Computed values

We ran r²SCAN (our DFT code) on O* on the Rh(111)-supported Co monolayer with -4% applied strain (remark: may be unconverged) and found that its change in work function at 1/4 ML is 0.54 eV. When the C-decorated (10-15) grain boundary of Ru (interstitial site no. 2) is calculated with r2SCAN meta-GGA, the segregation energy per defect is -1.36 eV, the boundary energy is 1.23 J/m², the excess volume is 0.299 Å and the specific resistance is 0.718 fΩ m². We ran r²SCAN (our DFT code, on VASP's structure) on P for Si in plane 2 (site 2, with 2 Ge and 2 Si as neighbours) at a contact of amorphous Ti0.50(Si,Ge)0.50 on Si0.5Ge0.5, sample 12 and found that its segregation energy from the bulk is -0.51 eV and its shift of the electron barrier is -0.602 eV. We ran r²SCAN (VASP, on a learned potential's structure, mesh ang: 24, spin orbit: True) on a Σ = 5 (310) grain boundary in iridium with a substitutional S solute occupying the roomy site and found that its segregation energy per defect is -2.04 eV.